DFT results

1. monoclinic ordered Ge₀.₅Si₂.₅N₄ [Pm], neutral N vacancy defect (site 5 of 8), periodic cell with 28 atoms: r2SCAN calculated electronic gap between occupied and empty levels 0.000 eV
2. zinc-blende NSc, Pb incorporated on the Sc sublattice, 1/16 substitution: PBE total magnetic moment per cell 0.999 μ_B, max. atomic spin moment ms 0.124 μ_B
3. hexagonal SZr [P6₃/mmc], (101̄0)-oriented surface, slab thickness = 5.8 Å: r2SCAN (remark: doubtful) electronic density of states near the Fermi level (within about 0.2 eV) 0.347 states/eV per atom
4. monoclinic ordered HgSe₀.₄Te₀.₆ [C2], (100)-oriented surface, slab thickness = 10.3 Å: PBE (remark: doubtful: the cells may differ in a second way, such as a distortion that only some of them made, so their differences needn't come from the stated change) calculated min. direct gap 1.272 eV
5. W3MoO12 [Pmm2], Ta substituting for W (site 2 of 2), 1 in 6: PET-OMAD-S (machine-learned potential) substitution energy E_sub -0.93 eV
6. Ir2Pd3 [Immm], (001) surface, 20.3 Å film: vdW-DF-cx electronic density of states near the Fermi level (within about 0.2 eV) 1.432 states/eV per atom
7. tetragonal Co₂NiS₄ [I4₁/amd]: LDA electronic density of states near the Fermi level (within about 0.4 eV) 0.576 states/eV per atom
8. ordered GaTe₀.₅Se₀.₅, sheet: PBE+D3 (remark: doubtful) electron affinity 3.92 eV